Simulation summary

Formula	Space group	Theory	Computed band gap E<sub>g</sub> [eV]
MnMoV<sub>2</sub>	F-43m	DFT (PBEsol)	0.00
monoclinic HgPSeS2	No. 12	HSE06+D3	1.41
Ba<sub>2</sub>OP<sub>2</sub>Sr<sub>2</sub>	I4/mmm	HSE06 hybrid DFT	1.25
BeHgS<sub>2</sub>	I-42d	DFT-LDA	1.55
WIr2Ni	P4/mmm	r²SCAN+rVV10	0.00
RbLiGa2S4	I-4	HSE06 hybrid DFT	3.58
ordered Sn<sub>0.4</sub>Ge<sub>0.6</sub>Se<sub>0.4</sub>Te<sub>0.6</sub>	Cm	HSE06 hybrid DFT	0.32
AuInSTe	Cc	sX-LDA	1.98